With optPBE-vdW, we obtain for Ag5Cu4 in Fmmm (remark: doubtful: it includes the strain energy of another functional's geometry) a formation energy per atom of 0.05 eV per atom.

With HISS, we obtain for Sr2NiO3Cl in P4/nmm a magnetic moment of 0.14 μB per atom.

With BLYP, we obtain for a Nb-on-Ta substitution (Nb(Ta)) (site 2 of 3) in Li2Ta3N5 in C2/m (8.33% Nb) a mean density of states in a window of roughly ±0.4 eV centred on EF of 0.154 states/eV per atom.

Calculations on In3S in R-3m with N12 yield a mean density of states in a window of roughly ±0.4 eV centred on EF of 0.376 states/eV per atom.

With DFT (LDA), we obtain for Ni substituting for Ir in IrPt3 in Pm-3m (1 in 8) a mean density of states in a window of roughly ±0.4 eV centred on EF of 1.472 states/eV per atom.

Calculations on Au4Ag5 in I4/mmm with PET-OMat-S (machine-learned potential) yield a G_VRH of 22.60 GPa, a Young's modulus (Voigt–Reuss–Hill average) of 63.36 GPa, an elastic tensor component C11 of 145.8 GPa, an elastic tensor component C12 of 80.11 GPa, an elastic tensor component C13 of 98.40 GPa and an elastic tensor component C33 of 124.3 GPa.

With DFT-r2SCAN, we obtain for a Mo-on-Cu substitution (Mo(Cu)) in 3R-copper gallium oxide (14.3% Mo) a net spin magnetization integrated over the cell of 5 μB.

Calculations on a neutral Sn interstitial (Sn(i)) in La8Sn5P in I-4 (28-atom cell) with MS1 yield a mean density of states in a window of roughly ±0.4 eV centred on EF of 0.729 states/eV per atom.

With OFR2, we obtain for the (11-20) surface of Ni2SnSb in P-6m2 (5.9 Å film) a theoretical Eg of 0.00 eV.

With DFT-r2SCAN, we obtain for a neutral Al vacancy (next to 4 Ag, 6 Al and 2 Cu) in Ag3Cu2Al5 in Cm (30-atom cell) an average outward relaxation of the first-neighbor shell around the defect of -0.031 Å and a displacement d_max of the most displaced host atom of 0.161 Å.

Calculations on Sc2Cu6Ge in C2/m with SevenNet-0 (machine-learned potential) (remark: doubtful: it relaxed to a cell whose proportions differ from the given one's by over 8%) yield a bulk modulus K of 105 GPa.

Calculations on a (110)-oriented Cs2TaBr6 surface in Fm-3m (3.8 Å film) with DFT-HSE06 (remark: doubtful: it includes the strain energy of another functional's geometry) yield a specific surface energy of 0.08 J/m².

Calculations on KRuO3 in R-3m with AM05 yield a mean density of states in a window of roughly ±0.4 eV centred on EF of 0.368 states/eV per atom.

Calculations on SiS2 in P42/nmc with r2SCAN+D3(BJ) (remark: doubtful) yield a directional harmonic mean hole mass ⟨1/mh*⟩⁻¹ of 0.975 m_e and a Poisson's ratio (Voigt–Reuss–Hill average) of 0.245.

Calculations on a Pb-on-Al substitution (Pb(Al)) in Ti2Al in I4/mmm (1 in 9) with DFT-r2SCAN yield an a-axis length of 3.238 Å, a cell parameter along the c axis of 9.656 Å, a doped-site bond distance d_avg, averaged over the 8 nearest neighbours of 2.849 Å and a lattice volume change on a per-atom basis of 1.761 %.

Calculations on a (0001)-oriented MgNiO3 surface in R-3 (4.5 Å film) with DFT (LDA) (remark: doubtful: it includes the strain energy of another functional's geometry) yield a specific surface energy of 1.26 J/m².

Calculations on a neutral Nb vacancy (V(Nb)) in Nb2FePtSn2 in I-42d (24-atom cell) with r2SCAN+rVV10 yield a net spin magnetization integrated over the cell of 5 μB and a maximum site-projected spin moment of 2.160 μB.

With SevenNet-0 (machine-learned potential), we obtain for Sn substituting for Si (site 5 of 7) in Si11C in Pmm2 (1 in 44) a substitution energy of 0.41 eV.

With r2SCAN+D3(BJ), we obtain for Cl substituting for O (3-fold site) in orthorhombic CuGeO3 in Pmma (1 in 24) (remark: not the ground state) a net spin magnetization integrated over the cell of 7 μB and a maximum site-projected spin moment of 0.697 μB.

Calculations on a (111)-oriented Mg6In2N surface in Fm-3m (20.4 Å film) with DFT (LDA) (remark: doubtful: it includes the strain energy of another functional's geometry) yield a specific surface energy of 0.68 J/m².

With r2SCAN+D3(BJ)+SOC, we obtain for a neutral W vacancy in Ta4WRu3 in I4/mmm (32-atom cell, from the pure elements) (remark: doubtful: it includes the strain energy of another functional's geometry) an E_form of 1.97 eV.

With SevenNet-0+D3(BJ) (machine-learned potential), we obtain for K2Al2As2O in P-1 a V/N of 22.5 Å³ per atom.

With DFT-HSE06, we obtain for a (100)-oriented Ta2Ge surface in Pnma (13.6 Å film) (remark: doubtful: it includes the strain energy of another functional's geometry) a specific surface energy of 3.24 J/m².

Calculations on a Sr-on-Ca substitution (Sr(Ca)) in potassium calcium chloride in Cmcm (1 in 6) with GW (G0W0@r2SCAN) yield a theoretical width of the largest electronic gap close to EF of 8.353 eV and a theoretical electronic gap between occupied and empty levels of 8.353 eV.

With r2SCAN+D3(BJ), we obtain for ordered Hf0.75Ti0.25SSe in Pm a formation energy per atom of -1.64 eV per atom.

With r2SCAN+rVV10, we obtain for IrRu3O8 in Immm a V/N of 10.4 Å³ per atom.

Calculations on NiTi2O5 in Cmcm with SevenNet-l3i5 (machine-learned potential) yield a G_VRH of 58.59 GPa, a Young's modulus (Voigt–Reuss–Hill average) of 156.8 GPa, a Poisson's ratio (Voigt–Reuss–Hill average) of 0.338, a longitudinal sound velocity vl (polycrystalline) of 7.558 km/s, a speed of sound (shear waves, polycrystal) of 3.736 km/s and a Debye temperature from elastic wave velocities of 551.7 K.

Calculations on the (11-20) surface of CuZnTe2 in P3m1 (8.3 Å film) with DFT-HSE06 yield a mean density of states in a window of roughly ±0.2 eV centred on EF of 0.244 states/eV per atom.

With WC, we obtain for ordered Na0.5Li0.5MnCl3 in R3 a maximum site-projected spin moment of 4.360 μB.

With PET-OMAD-S (machine-learned potential), we obtain for a (010)-oriented WRuCu2Al6 surface in Amm2 (6.4 Å film) a specific surface energy of 1.51 J/m².

With WC, we obtain for a (100)-oriented CaPtAl surface in Pnma (3.5 Å film) (remark: doubtful) a mean density of states in a window of roughly ±0.2 eV centred on EF of 0.502 states/eV per atom.

With PET-MAD-S 1.6 (machine-learned potential), we obtain for a Cu-on-Sn substitution (Cu(Sn)) in SnGe5SeTe5 in P1 (1 in 4) a substitution energy of 0.32 eV.